Simulation summary

rev-vdW-DF2//r2SCAN+rVV10 run on clean p(2×2)-reconstructed Ge(100) surface with asymmetric (buckled) dimers after uptake of 4.7 F atoms/nm², removal of one surface atom as GeF(g), A = 1.28 nm² per surface cell (remark: not checked against measurements; an upper bound) finished: lowest-energy removal cost among the sites examined, any ligands taken off the surface = 3.58 eV
DD-PBE0 on r2SCAN+rVV10 geometries run on rocksalt MgO with 2 Mg replaced by Sr in a supercell of 16 formula units, one quasi-random cell, stress-free, space group Fmmm (remark: not checked against measurements) finished: calculated band gap = 6.99 eV
r2SCAN+rVV10 run on adsorbed Ti atom (Ti_ad) on free-standing monolayer 1T-PtS2 (remark: depends on the cell's size; the carrier is lower when delocalised; the same atoms are lower as another defect; such values missed their lab check) finished: ε(0/-1) − Ev = 2.64 eV, Ec − ε(0/-1) = -0.57 eV, CTL (0/-1) w.r.t. vacuum = -4.04 eV
optB86b-vdW on r2SCAN geometries run on TiAl3 (titanium trialuminide) (space group I4/mmm), Au_Al, most stable of the symmetry-inequivalent sites, chemical-potential limits from the pure elements or the onset of spontaneous vacancies, other compounds neglected (remark: not checked against measurements) finished: Au impurity formation energy in the Ti-rich limit, referenced to bulk Au = -0.43 eV, Au impurity formation energy in the Al-rich limit, referenced to bulk Au = 0.10 eV
HSE06 on r2SCAN+rVV10 geometries run on scandium-doped wurtzite AlN (25% of cation sites) with dopants filling consecutive basal planes in turn, fully relaxed Al36Sc12N48 supercell (remark: this method missed its lab check) finished: calculated band gap (counting any defect levels) = 4.31 eV
r2SCAN+rVV10 run on W (110), bare, reaction iPrOH → OiPr* + H* (by O-H scission; iPrOH = isopropanol), slab cell with a surface area of 1.13 nm² finished: QTAIM charge of the reacting W atom at the transition state = 0.14 e, QTAIM charge of the reacting O atom at the transition state = -1.16 e, QTAIM charge of the reacting H atom at the transition state = 0.25 e
HSE06 (relaxed in HSE06) run on O-vacancy defect in low-density a-InGaZnO4 (4.75 g cm⁻³), 168-atom supercell, sample 5 (remark: a learned potential made the glass; not checked against measurements; corrected for the glass's own relaxation) finished: percolation threshold energy for long-range hopping above the most stable site, charge state +2 = 1.47 eV
a collision-limit estimate on PBE0-D3(BJ) run on gas-phase reaction Hf(tBu)Cl3 → HfCl3 + tBu (remark: not checked against measurements) finished: upper bound on log10(k∞/s⁻¹) at 200 °C = -9.5, upper bound on log10(k∞/s⁻¹) at 300 °C = -4.5, upper bound on log10(k∞/s⁻¹) at 400 °C = -0.9